DFT results

Calculations on YBi4O4Cl7 [No. 2] with HSE06+D3 yield a magnetic moment of 0.00 μB per atom.
Calculations on Fe2Ni5Si [P4/mmm] with r²SCAN yield a magnetic moment of 1.00 μB per atom.
With r²SCAN, we obtain for Zr2Co2PbBi [No. 115] a magnetic moment of 0.00 μB per atom.
Calculations on SrAu3Ge [No. 129] with PBE yield a magnetic moment of 0.00 μB per atom.
Calculations on TlGaTe2 [No. 140] with r2SCAN+rVV10 yield a magnetic moment of 0.00 μB per atom.
Calculations on WC-type MoN [No. 187] with r2SCAN+rVV10 yield a magnetic moment of 0.00 μB per atom.
With r²SCAN, we obtain for SrAl3 [No. 63] a magnetic moment of 0.00 μB per atom.
With r2SCAN+rVV10, we obtain for BaPb3 [Pm-3m] a magnetic moment of 0.00 μB per atom.
With r²SCAN, we obtain for BaMo2As2 [Immm] a magnetic moment of 0.00 μB per atom.
With r²SCAN, we obtain for Ca5Bi3 [P63/mcm] a magnetic moment of 0.12 μB per atom.
Calculations on LiCoAs [P4/nmm] with r2SCAN+rVV10 yield a magnetic moment of 0.00 μB per atom.
With r2SCAN+rVV10, we obtain for BaPtAl [No. 129] a magnetic moment of 0.00 μB per atom.